First-principles data

O vacancy holding two H in amorphous InGaZnO4 (cooled at 3 K/ps), site average; HSE06 (relaxed in HSE06) (remark: a learned potential made the glass; not checked against measurements; in r2SCAN it would probably ionise first at some sites); min. hopping barrier (single hop), H moving among metals, charge state 0 0.77 eV; minimum elementary-step reaction barrier from two metal-coordinated H to one metal-coordinated H plus a hydroxyl (defect charge 0) 1.35 eV; lowest one-step barrier height ΔE‡ for converting a pair of M–H species to H2 (q = 0) 1.25 eV
two H sitting in one O vacancy of amorphous In-Zn oxide having In:Zn = 1:3, site average; HISS (remark: a learned potential made the glass; not checked against measurements; in r2SCAN it would probably ionise first at some sites; a larger cell would probably lower r2SCAN's barrier at some sites); minimum elementary-step reaction barrier from two metal-coordinated H to one metal-coordinated H plus a hydroxyl (defect charge 0) 1.52 eV
H at an O vacancy site in amorphous Ga Zn oxide with Ga and Zn in the atomic ratio 5:1, site average; HISS (remark: a learned potential made the glass; not checked against measurements); ΔE‡ of the lowest-barrier hop from H on metal to hydroxyl, defect charge +1 1.46 eV; min. hopping barrier (single hop), H moving among metals, charge state +1 1.65 eV
an interstitial H2 molecule in amorphous In-Ga-Zn oxide (In:Ga:Zn = 1:2:1), mean over sites beside voids; HSE (remark: a learned potential made the glass; not checked against measurements); lowest single-step barrier for H2 → M–H + OH (q = 0) 0.55 eV; minimum Ea for one intersite jump of H2 (q = 0) 0.95 eV